DFT results

Calculations on Ba₂Ag [Pnma] with r2SCAN meta-GGA yield a Ba 5d projected DOS at the Fermi level (states/eV per Ba atom) of 0.91 and an Ag 4d projected DOS at the Fermi level (states/eV per Ag atom) of 0.021.
Calculations on La2PtSn3 [Cm] with r2SCAN meta-GGA yield a platinum electric field gradient (Vzz) of -8.29 ×10²¹ V/m² and an asymmetry parameter of the electric field gradient at Pt of 0.35.
Calculations on Pd₂Pt [I4/mmm] with r2SCAN meta-GGA yield a palladium electric field gradient (Vzz) of 0.20 ×10²¹ V/m², an abs(CQ) for Pd of 3.11 MHz, a highest nuclear quadrupole resonance frequency of palladium of 0.934 MHz, a platinum electric field gradient (Vzz) of -0.47 ×10²¹ V/m² and an asymmetry parameter of the electric field gradient at Pt of 0.00.
With r2SCAN meta-GGA, we obtain for Sr₅Ge₂Bi [I4/mcm] an average volume per atom of 34.4 Å³/atom.
Calculations on RhPt₄Cu₇ [P-3m1] with r²SCAN + spin-orbit coupling yield an orbital contribution to the Rh magnetic moment with spins oriented along the a axis of 0.050 Bohr magnetons.
Calculations on PdAuSb [I4mm] with r2SCAN meta-GGA yield a gold electric field gradient (Vzz) of -13.1 ×10²¹ V/m² and an asymmetry parameter of the electric field gradient at Au of 0.00.
Calculations on EuOsRhSi₂ [I-4m2] with r2SCAN meta-GGA yield an osmium electric field gradient (Vzz) of 9.47 ×10²¹ V/m² and an asymmetry parameter of the electric field gradient at Os of 0.00.
Calculations on a random substitutional alloy of CdₓZn₁₋ₓGeP₂ (x = 0.75) [I-42d] with HSE06 hybrid DFT yield a calculated bandgap bowing coefficient b of 0.44 eV.
Calculations on HfOsSi [P-62m] with r2SCAN meta-GGA yield an abs(CQ) for Os of 341 MHz and a highest nuclear quadrupole resonance frequency of osmium of 174 MHz.
Calculations on P on the S site in IrSbS [Pbca] with HSE06 hybrid DFT (remark: further charges may be stable) yield a (-/+) level relative to the valence band maximum of 0.50 eV and a (-/+) level's depth below the conduction band minimum of 1.59 eV.
Calculations on 197Au Mössbauer spectroscopy of YCu₂Au₄ [I4/mmm] with r2SCAN meta-GGA yield an electric quadrupole splitting at the gold nucleus of 1.78 mm/s, a gold electric field gradient (Vzz) of 16.7 ×10²¹ V/m² and an asymmetry parameter of the electric field gradient at Au of 0.17.
With r2SCAN meta-GGA, we obtain for 197Au Mössbauer spectroscopy of YAuZn₄ [P-6m2] an electric quadrupole splitting at the gold nucleus of -1.53 mm/s, a gold electric field gradient (Vzz) of -14.4 ×10²¹ V/m² and an asymmetry parameter of the electric field gradient at Au of 0.00.